Simulation summary

A (110)-oriented surface of MnRhCoGa in F4̄3m, cubic (8.2 Å film) was studied in r²SCAN, where its magnetic moment per atom equals 1.3 μ_B/atom.
Within HSE, Rb₂LiDyBr₆ in P4/mmm, tetragonal is found to have a magnetic moment per atom of 0.5 μ_B/atom.
The (110) surface of Rh3Co7 in Amm2 (3.9 Å film) was studied in HSE, where its magnetic moment per atom equals 1.8 μ_B/atom.
A (112̄0)-oriented surface of CoAl₅ in P3̄m1, trigonal (8.4 Å film) was studied in HSE, where its magnetic moment per atom equals 0.2 μ_B/atom.
Within r2SCAN+rVV10, NbV3Te8 in R-3m is found to have a magnetic moment per atom of 0.4 μ_B/atom.
Within r2SCAN+rVV10, FeCr2Se4 in C2/m is found to have a magnetic moment per atom of 1.4 μ_B/atom.
Mo₂VO₆ in P4₂/mnm, tetragonal was studied in HISS, where its magnetic moment per atom equals 0.3 μ_B/atom.
Within HSE, ZrNb2CrC4 in R3m is found to have a magnetic moment per atom of 0.3 μ_B/atom.
Within r2SCAN+D3(BJ)-ATM, a (010)-oriented surface of BaVSn₂F₈ in P1̄, triclinic (16.5 Å film) is found to have a magnetic moment per atom of 0.2 μ_B/atom.
Within r²SCAN, HfMn₄As₂ in P4₂/mnm, tetragonal (remark: doubtful) is found to have a magnetic moment per atom of 0.9 μ_B/atom.
Within r2SCAN+D3(BJ)-ATM, a (110)-oriented surface of VNbO₄ in C2/c, monoclinic (8.8 Å film) is found to have a magnetic moment per atom of 0.3 μ_B/atom.
Within r²SCAN, a (100)-oriented surface of MnCoZn₂ in I4/mmm, tetragonal (3.6 Å film) is found to have a magnetic moment per atom of 1.5 μ_B/atom.
The (110) surface of FeNi5 in P4/mmm (10.4 Å film) was studied in HSEsol (remark: doubtful: the cells may be in different spin or electronic states, so their differences needn't come from the stated change), where its magnetic moment per atom equals 1.2 μ_B/atom.
Within HSE, Ir5RhCo8 in C2 is found to have a magnetic moment per atom of 1.3 μ_B/atom.
Within GGA-PBEsol, FeRu₂Ni₂Cu in C2, monoclinic (remark: not the ground state) is found to have a magnetic moment per atom of 0.3 μ_B/atom.
A (010)-oriented surface of Cs₄RhO₄ in C2/m, monoclinic (6.6 Å film) was studied in r²SCAN, where its magnetic moment per atom equals 0.3 μ_B/atom.
Within HSE, a (110)-oriented surface of HfTaMn₂ in P4/mmm, tetragonal (8.7 Å film) is found to have a magnetic moment per atom of 0.6 μ_B/atom.
A (010)-oriented surface of Y₂Fe₂CSn₂ in C2/m, monoclinic (6.1 Å film) was studied in GGA-PBEsol, where its magnetic moment per atom equals 0.4 μ_B/atom.
Within GGA-PBEsol, Fe₄Ni₅ in I4/mmm, tetragonal is found to have a magnetic moment per atom of 1.5 μ_B/atom.
Within BEEF-vdW, a (10-10) film of Mn2Ge (about 14 Å thick, with Fe for the outermost Mn) is found to have a magnetic moment per atom of 1.5 μ_B/atom.
Within vdW-DF2, a (112̄0)-oriented surface of MnPdS₂ in R3̄m, rhombohedral (7.8 Å film) is found to have a magnetic moment per atom of 0.8 μ_B/atom.
Within HSE, a (001)-oriented surface of NiTa₂O₆ in P4₂/mnm, tetragonal (9.0 Å film) is found to have a magnetic moment per atom of 0.2 μ_B/atom.
Within HSE, a (112̄0)-oriented film of PtPdNi₂ (about 8 Å thick, with Zn for the outermost Pd) is found to have a magnetic moment per atom of 0.6 μ_B/atom.
Within HISS, a (010)-oriented film of IrRhAl₄ (about 7 Å thick (on the ordered crystal's own axes), with Ni for the outermost Al) is found to have a magnetic moment per atom of 0.5 μ_B/atom.
The (100) surface of Co2Pt3Ni4 in C2/m (10.4 Å film) was studied in r²SCAN, where its magnetic moment per atom equals 1.0 μ_B/atom.
KFeMo₂O₈ in P3̄m1, trigonal was studied in r²SCAN, where its magnetic moment per atom equals 0.4 μ_B/atom.
Within PBEsol+U, a (101̄0)-oriented surface of K₂MnGeF₆ in R3̄, rhombohedral (3.5 Å film) is found to have a magnetic moment per atom of 0.5 μ_B/atom.
Within HISS, a (0001)-oriented surface of Fe₆Ga in R3̄m, rhombohedral (17.1 Å film) (remark: doubtful: the cells may be in different spin or electronic states, so their differences needn't come from the stated change) is found to have a magnetic moment per atom of 2.4 μ_B/atom.
Within HSE, a (100)-oriented surface of Mn₂Fe₅Co in I4mm, tetragonal (5.9 Å film) is found to have a magnetic moment per atom of 3.0 μ_B/atom.
Within HSE, V4CuTe8 in F-43m is found to have a magnetic moment per atom of 0.5 μ_B/atom.
Ti₃FeCoZn in I4/mmm, tetragonal was studied in r²SCAN (remark: doubtful), where its magnetic moment per atom equals 0.2 μ_B/atom.
A (101̄1)-oriented surface of ilmenite-type NaMnCl₃ (16.2 Å film) was studied in r2SCAN+rVV10, where its magnetic moment per atom equals 1.0 μ_B/atom.